formula  system  theory  remark  shortest edge of the pseudocubic cell [Å]  middle edge of the pseudocubic cell [Å]  longest edge of the pseudocubic cell [Å]
polar orthorhombic ZrO2 (space group 29) with cation-site Y at 6.25% and compensating O vacancies on 1.56% of the O sublattice  epitaxially strained to the (001) plane of the polar phase at -1% biaxial strain, in its own lowest-energy orientation, single Zr30Y2O63 SQS  r2SCAN+rVV10  not checked against measurements  5.026  5.146  5.228
monoclinic (P21/c) ZrO2 with Al on 6.25% of the cation sites and V on 6.25% of the cation sites  stress-free, one quasi-random Zr28Al2V2O64 cell  HSE06  not checked against measurements  5.114  5.122  5.349
gadolinium and cerium co-doped monoclinic Hf0.5Zr0.5O2 (P21/c) on 6.25% and 3.12% of cation sites respectively, with 1.56% of O sites vacant for charge compensation  fully relaxed, single Zr15Hf14Gd2CeO63 SQS  r2SCAN+rVV10  not checked against measurements  5.166  5.225  5.323
O-deficient t-HfO2 (P42/nmc) with 1.56% of O sites vacant and uncompensated  epitaxially constrained to the polar phase's -2% biaxially strained (001) plane, in its own most stable orientation, Hf32O63 cell  r2SCAN  not checked against measurements  4.929  5.140  5.216
antipolar o-HfO2 (Pbca) with 12.5% of cation sites occupied by Y and 12.5% by Ta  fully relaxed, single Hf24Y4Ta4O64 SQS  r2SCAN+rVV10  not checked against measurements  5.014  5.072  5.231
P42/nmc tetragonal ZrO2 containing 3.12% indium and 3.12% tantalum on the metal sites  fully relaxed, single Zr30InTaO64 SQS  HSE06  not checked against measurements  5.074  5.075  5.215
antipolar Pbca phase of ZrO2 with 12.5% Ge substitution on the cation sublattice  fully relaxed, single Zr28Ge4O64 SQS  r2SCAN  not checked against measurements  5.035  5.089  5.224
gadolinium and silicon co-doped monoclinic HfO2 (P21/c) on 12.5% and 6.25% of cation sites respectively, with 3.12% of O sites vacant for charge compensation  fully relaxed, single Hf26Gd4Si2O62 SQS  PBEsol  not checked against measurements  5.189  5.206  5.320
polar orthorhombic ZrO2 with Ti substituting for 6.25% of the cations  epitaxially strained to the (111) plane of the polar phase at 0% biaxial strain, in its own lowest-energy orientation, single Zr30Ti2O64 SQS  r2SCAN  not checked against measurements  5.048  5.079  5.291
monoclinic (P21/c) Hf0.5Zr0.5O2 with S on 3.12% of the anion sites  fully relaxed, single Hf16Zr16O62S2 SQS  LDA  not checked against measurements  5.081  5.182  5.216
antipolar o-ZrO2 (Pbca) with 3.12% of cation sites occupied by Ca and 6.25% by Ta  fully relaxed, single Zr29Ta2CaO64 SQS  LDA  not checked against measurements  4.982  5.030  5.207
6.25 cat.% Gd + 3.12 cat.% Ce co-doped tetragonal HfO2 (P42/nmc) with compensating O vacancies on 1.56% of O sites  fully relaxed, single Hf29Gd2CeO63 SQS  HSE06  not checked against measurements; the tetragonal cell is distorted, and is tetragonal only on average  5.113  5.114  5.195
P21/c Hf0.5Zr0.5O2 co-doped with 12.5% Nb on the cation sublattice and 6.25% N on the anion sublattice  fully relaxed, single Hf14Zr14Nb4O60N4 SQS  PBEsol  not checked against measurements  5.093  5.170  5.278
antipolar orthorhombic (Pbca) ZrO2  clamped to the polar phase's (111) plane at -1% biaxial strain, in its own lowest orientation  r2SCAN+rVV10  not checked against measurements  5.023  5.066  5.243
monoclinic (P21/c) ZrO2 with uncompensated vacancies on 1.56% of the O sites  stress-free, Zr32O63 cell  r2SCAN  not checked against measurements  5.153  5.227  5.322
Sr-doped, O-deficient tetragonal HfO2 (P42/nmc) with Sr on 3.12% of cation sites and compensating vacancies on 1.56% of O sites  epitaxially strained to the (111) plane of the polar phase at -3% biaxial strain, in its own lowest-energy orientation, single Hf31SrO63 SQS  r2SCAN+rVV10  not checked against measurements; the tetragonal cell is distorted, and is tetragonal only on average  5.086  5.094  5.212
Sc-substituted m-phase HfO2 (P21/c) with a Sc cation fraction of 6.25% and a compensating O-vacancy fraction of 1.56%  epitaxially strained to the (111) plane of the polar phase at +3% biaxial strain, in its own lowest-energy orientation, single Hf30Sc2O63 SQS  r2SCAN  not checked against measurements  4.977  5.149  5.320
tetragonal (P42/nmc) Hf0.5Zr0.5O2 with Mg on 3.12% of the cation sites and compensating vacancies on 1.56% of the O sites  clamped to the polar phase's (111) plane at +1% biaxial strain, in its own lowest orientation, one quasi-random Zr16Hf15MgO63 cell  PBEsol  not checked against measurements; the tetragonal cell is distorted, and is tetragonal only on average  5.063  5.082  5.174
P21/c Hf0.5Zr0.5O2 co-doped with 6.25% Ta on the cation sublattice and 3.12% N on the anion sublattice  fully relaxed, single Hf15Zr15Ta2O62N2 SQS  LDA  not checked against measurements  5.063  5.146  5.235
t-phase (P42/nmc) ZrO2 with Si dopants on 6.25% of cation sites and non-charge-compensating vacancies on 1.56% of O sites  fully relaxed, single Zr30Si2O63 SQS  r2SCAN  not checked against measurements  5.072  5.076  5.224
(Sc, Ta) co-doped monoclinic ZrO2 (P21/c) with 3.12% Sc and 3.12% Ta on the cation sites  fully relaxed, single Zr30ScTaO64 SQS  LDA  not checked against measurements  5.077  5.174  5.233
orthorhombic Pbcn (non-polar) Hf0.5Zr0.5O2 doped with Mo at a 12.5% cation-site fraction, charge balanced by cation vacancies at a 6.25% cation-site fraction  fully relaxed, single Zr14Hf12Mo4O64 SQS  r2SCAN+rVV10  not checked against measurements  4.991  5.104  5.414
Sc-doped, O-deficient tetragonal HfO2 (P42/nmc) with Sc on 12.5% of cation sites and compensating vacancies on 3.12% of O sites  epitaxially strained to the (111) plane of the polar phase at 0% biaxial strain, in its own lowest-energy orientation, single Hf28Sc4O62 SQS  r2SCAN  not checked against measurements; the tetragonal cell is distorted, and is tetragonal only on average  5.074  5.080  5.168
(Ba, Nb) co-doped monoclinic ZrO2 (P21/c) with 3.12% Ba and 6.25% Nb on the cation sites  fully relaxed, single Zr29Nb2BaO64 SQS  HSE06  not checked against measurements  5.166  5.212  5.331